Simulation summary

Li5Na2Sn4 (space group R-3m) by r2SCAN → elastic constant (C11) 42.9 GPa, elastic constant (C12) 26.3 GPa, elastic constant (C13) 6.1 GPa, elastic constant (C33) 61.4 GPa, elastic constant (C44) 12.2 GPa, elastic constant (C14) 4.4 GPa
AgInY2 (space group Fm-3m) by r2SCAN → elastic constant (C11) 101 GPa, elastic constant (C12) 51.7 GPa, elastic constant (C44) 40.2 GPa
Ba2F10V3 (space group C2/m) by r2SCAN+U → elastic constant (C46) 2.2 GPa
MgPtGa2 (space group Cmcm) by r2SCAN → elastic constant (C11) 139 GPa, elastic constant (C12) 75.7 GPa, elastic constant (C13) 110 GPa, elastic constant (C22) 177 GPa, elastic constant (C23) 77.3 GPa, elastic constant (C33) 118 GPa
CaLa2SnO6 (space group R-3) by r2SCAN → elastic constant (C15) -17.0 GPa
PtS5Y6 (space group C2/m) by r2SCAN → elastic constant (C46) 18.8 GPa
C13H10ClNO (space group P-1) by r2SCAN+rVV10 → elastic constant (C24) 0.4 GPa, elastic constant (C25) -0.4 GPa, elastic constant (C26) 0.3 GPa, elastic constant (C34) -10.6 GPa, elastic constant (C35) -2.2 GPa, elastic constant (C36) -0.2 GPa
SrRhSb (space group P21/c) by r2SCAN+rVV10 → elastic constant (C11) 91.1 GPa, elastic constant (C12) 34.9 GPa, elastic constant (C13) 41.5 GPa, elastic constant (C22) 75.3 GPa, elastic constant (C23) 56.2 GPa, elastic constant (C33) 87.9 GPa
Ru5Ti4V (space group P4/mmm) by r2SCAN → elastic constant (C11) 433 GPa, elastic constant (C12) 115 GPa, elastic constant (C13) 140 GPa, elastic constant (C33) 442 GPa, elastic constant (C44) 96.6 GPa, elastic constant (C66) 94.7 GPa
BaMn2(P2O7)2 (space group P-1) by r2SCAN+U → elastic constant (C45) 0.0 GPa, elastic constant (C46) -2.9 GPa, elastic constant (C56) -2.1 GPa
Cl2F6O2Sb (space group P-1) by r2SCAN+rVV10 → elastic constant (C24) -4.3 GPa, elastic constant (C25) -0.2 GPa, elastic constant (C26) -0.9 GPa, elastic constant (C34) 2.9 GPa, elastic constant (C35) -2.6 GPa, elastic constant (C36) -0.7 GPa
NiMn(PO4)2 (space group R3) by r2SCAN+U → elastic constant (C11) 230 GPa, elastic constant (C12) 83.9 GPa, elastic constant (C13) 86.2 GPa, elastic constant (C33) 225 GPa, elastic constant (C44) 68.8 GPa, elastic constant (C14) -1.5 GPa